Ta2W4C3N3 (P3m1) | DFT-PBEsol | lowest zone-centre optic mode frequency (negative when imaginary) 69.57 1/cm
KCdInCl6 (P312) | DFT-r2SCAN | lowest zone-centre optic mode frequency (negative when imaginary) 50.91 1/cm
monoclinic CBr4 (C2/c), at 8 GPa | rVV10 | lowest zone-centre optic mode frequency (negative when imaginary) 29.92 1/cm
PbHg2SeTe2 (P3m1) | SevenNet-0 (machine-learned potential) | lowest zone-centre optic mode frequency (negative when imaginary) 14.61 1/cm
CaSn2S3 (P-3m1) | WC | lowest zone-centre optic mode frequency (negative when imaginary) 66.37 1/cm
C22H12N2O2S (P-1), under 2 GPa pressure | r2SCAN+D3(BJ) | lowest zone-centre optic mode frequency (negative when imaginary) 48.18 1/cm
AuAgCl5 (C2/m) | SevenNet-0 (machine-learned potential) (remark: doubtful: it relaxed to a cell whose proportions differ from the given one's by over 8%) | lowest zone-centre optic mode frequency (negative when imaginary) 30.80 1/cm
Sr4CuAuSb2 (P4/mmm) | MACE-MPA-0 (machine-learned potential) | lowest zone-centre optic mode frequency (negative when imaginary) 44.87 1/cm
FePtAl2 (P4/mmm) | DFT-r2SCAN | lowest zone-centre optic mode frequency (negative when imaginary) 138.8 1/cm
GdSbO4 (I41/a) | DFT-r2SCAN | lowest zone-centre optic mode frequency (negative when imaginary) 88.16 1/cm
sulfur (S) (I4/mmm), under 1 GPa pressure | rVV10 | lowest zone-centre optic mode frequency (negative when imaginary) 186.8 1/cm
PdCu2Sn4 (C2/m) | PET-OMAD-S (machine-learned potential) | lowest zone-centre optic mode frequency (negative when imaginary) 63.31 1/cm
HfZrTi2Mn2Ru2 (P-4m2) | DFT-r2SCAN (remark: doubtful) | lowest zone-centre optic mode frequency (negative when imaginary) -446.7 1/cm
Zn2Cd2S3Se (P4/mmm) | MACE-MPA-0 (machine-learned potential) | lowest zone-centre optic mode frequency (negative when imaginary) -98.08 1/cm
Mg2HgZnS4 (Cm) | MACE-MPA-0 (machine-learned potential) | lowest zone-centre optic mode frequency (negative when imaginary) 37.84 1/cm
RbAg2PS4 (I-42m) | PET-OMat-S (machine-learned potential) | lowest zone-centre optic mode frequency (negative when imaginary) 19.12 1/cm
MnIr3Ga4 (Im-3m) | PET-OMat-S (machine-learned potential) (remark: not the ground state) | lowest zone-centre optic mode frequency (negative when imaginary) 91.04 1/cm
Cs2MgSnTe4 (I-42m) | PET-MAD-S 1.6 (machine-learned potential) | lowest zone-centre optic mode frequency (negative when imaginary) 40.46 1/cm
LaCoGaSi (Cmcm) | DFT-PBEsol | lowest zone-centre optic mode frequency (negative when imaginary) 33.89 1/cm
Pd7Pb (Fm-3m) | GFN1-xTB (tight binding) | lowest zone-centre optic mode frequency (negative when imaginary) 74.68 1/cm
Co2CuSi2 (R3m) | PET-OMat-S (machine-learned potential) | lowest zone-centre optic mode frequency (negative when imaginary) 170.4 1/cm
Rh7Al (Fm-3m) | GFN1-xTB (tight binding) | lowest zone-centre optic mode frequency (negative when imaginary) 108.7 1/cm
La6SiC2I6 (C2/m) | SevenNet-l3i5+D3(BJ) (machine-learned potential) | lowest zone-centre optic mode frequency (negative when imaginary) 45.90 1/cm
Zn7S5Se2 (C2/m) | MACE-MPA-0 (machine-learned potential) | lowest zone-centre optic mode frequency (negative when imaginary) -59.03 1/cm
Pd6AuCu (P4/mmm) | DFT-HSE06 | lowest zone-centre optic mode frequency (negative when imaginary) 92.13 1/cm
NbCr5 (Cmmm) | DFT-PBEsol | lowest zone-centre optic mode frequency (negative when imaginary) 166.3 1/cm
CaPt4O8 (R-3m) | PET-OMat-S (machine-learned potential) | lowest zone-centre optic mode frequency (negative when imaginary) 78.03 1/cm
LiIrGe2O6 (R3) | DFT-HSE06 | lowest zone-centre optic mode frequency (negative when imaginary) 189.1 1/cm
HfTi2PdNi3Sb4 (Pm) | MACE-MPA-0 (machine-learned potential) | lowest zone-centre optic mode frequency (negative when imaginary) 62.16 1/cm
ZrGaZn2 (I4/mmm) | PET-OMAD-S (machine-learned potential) | lowest zone-centre optic mode frequency (negative when imaginary) 18.47 1/cm
MgAg6Al (P4/mmm) | DFT-PBEsol | lowest zone-centre optic mode frequency (negative when imaginary) 59.04 1/cm
Cr2NiB2 (Immm) | MACE-MPA-0 (machine-learned potential) | lowest zone-centre optic mode frequency (negative when imaginary) 172.8 1/cm